Calculated properties

DFT-PBEsol run on NiY2N2 (space group I4/mmm), Mn_Ni defect, 1 in every 5 substituted finished: substitutional energy = 0.65 eV
DFT-r2SCAN run on delta-Ni2Al3 (space group P-3m1), Ru_Ni defect, 1 in every 12 substituted finished: substitutional energy = 0.54 eV
DFT-r2SCAN run on FeCsF4 (space group Pbcm), Ba_Cs defect, 1 in every 4 substituted (remark: not the ground state; doubtful: it includes the strain energy of another functional's geometry) finished: substitutional energy = -3.24 eV
MACE-MPA-0 (machine-learned potential) run on Zn3Ni2Ca (space group P6/mmm), Fe_Ni defect, 1 in every 12 substituted finished: substitutional energy = 1.06 eV
PET-OMat-S (machine-learned potential) run on AlCoIrTa (space group P4mm), Ti_Ta defect, 1 in every 8 substituted finished: substitutional energy = -0.36 eV
DFT-HSE06 run on Ga2CoFe4 (space group R-3m), Mn_Fe defect (next to 3 Co, 7 Fe and 4 Ga), 1 in every 16 substituted (remark: doubtful: it includes the strain energy of another functional's geometry) finished: substitutional energy = -0.13 eV
DFT-HSE06 run on Mo7V (space group P4/mmm), Ta_V defect, 1 in every 4 substituted finished: substitutional energy = -0.01 eV
vdW-DF2 run on Cu5AgP (space group P4/mmm), Te_P defect, 1 in every 4 substituted (remark: doubtful: it includes the strain energy of another functional's geometry) finished: substitutional energy = 0.90 eV
optB86b-vdW run on AgRhMg5 (space group P4/mmm), Ni_Rh defect, 1 in every 4 substituted (remark: doubtful: it includes the strain energy of another functional's geometry) finished: substitutional energy = 0.93 eV
DFT-r2SCAN run on Y6Bi2Sb3Te (space group P-1), W substituting for Sb (site 1 of 2), 1 in 9 finished: substitutional energy = 7.12 eV
DFT-r2SCAN run on Au3Y (space group Pmmn), Cu_Au defect (site 1 of 2), 1 in every 24 substituted finished: substitutional energy = 0.78 eV
DFT-HSE06 run on In3Se4 (space group R-3m), Cu_In defect (6-fold site), 1 in every 12 substituted (remark: doubtful: it includes the strain energy of another functional's geometry) finished: substitutional energy = 0.11 eV
r2SCAN+rVV10 run on InAu2Lu2 (space group P4/mbm), Cu_Au defect, 1 in every 12 substituted finished: substitutional energy = 1.12 eV
r2SCAN-L run on B2 AlIr (space group Pm-3m), Zr_Ir defect, 1 in every 16 substituted (remark: doubtful: it includes the strain energy of another functional's geometry) finished: substitutional energy = 2.91 eV
DFT-r2SCAN run on GaNiPt2 (space group P4/mmm), Pd_Pt defect, 1 in every 16 substituted finished: substitutional energy = -0.47 eV
DFT-PBEsol run on PbAu2Yb2 (space group P4/mbm), As_Pb defect, 1 in every 6 substituted (remark: doubtful) finished: substitutional energy = -0.20 eV